{"compound": "aluminum", "space_group": "Fm-3m, no. 225", "system": "suspended (111)-oriented film, 0.69 nm in thickness,, slab of 3 atomic layers, ordered H adlayer (7.3 atoms/nm²) on the top surface, 300 K, transport along [10-1]", "method": "RPBE on rescaled r²SCAN geometries", "remark": "not checked against measurements", "conductance per unit width in the ballistic limit [G₀/nm]": 7.75, "ballistic conductance per unit area [×10¹⁵ S/m²]": 0.853, "(G_bal/A)/(G_bal/A)_bulk": 0.592, "(σ/τ)/(σ/τ)_bulk at equal constant τ": 0.376, "fraction of the adsorbate-free film's ballistic conductance along the same lattice direction": 0.723}
{"compound": "Nb", "space_group": "Im-3m", "system": "free-standing 0.7 nm thick (110) film, 3 atomic layers, 300 K, current along [001]", "method": "PBEsol on rescaled r²SCAN geometries", "remark": "not checked against measurements", "ballistic conductance per unit width for a Fermi level shift of -0.2 eV [G₀/nm]": 16.7, "ballistic conductance per unit width for a Fermi level shift of -0.1 eV [G₀/nm]": 16.9, "ballistic conductance per unit width for a Fermi level shift of +0.1 eV [G₀/nm]": 15.4, "ballistic conductance per unit width for a Fermi level shift of +0.2 eV [G₀/nm]": 14.9}
{"compound": "dinickel silicide", "space_group": "Pnma, no. 62", "system": "suspended (001)-oriented film, 0.35 nm in thickness,, 6 atomic layers thick, terminated on each side by Ni 0.64 Å above the next Si plane before relaxation, current in the [100] direction at 300 K", "method": "RPBE on rescaled r²SCAN geometries", "remark": "not checked against measurements", "conductance per unit width in the ballistic limit [G₀/nm]": 3.07, "ballistic conductance per unit area [×10¹⁵ S/m²]": 0.665, "(G_bal/A)/(G_bal/A)_bulk": 1.01, "(σ/τ)/(σ/τ)_bulk at equal constant τ": 0.788}
{"compound": "nickel monosilicide", "space_group": "Pnma, no. 62", "system": "suspended (001)-oriented film, 0.84 nm in thickness,, 12 atomic layers thick, terminated on each side by Si 0.59 Å above the next Ni plane before relaxation, current in the [100] direction at 300 K", "method": "r²SCAN", "remark": "not checked against measurements; a slightly lower magnetic state may exist", "conductance per unit width in the ballistic limit [G₀/nm]": 5.35, "ballistic conductance per unit area [×10¹⁵ S/m²]": 0.496, "(G_bal/A)/(G_bal/A)_bulk": 0.766, "(σ/τ)/(σ/τ)_bulk at equal constant τ": 0.432}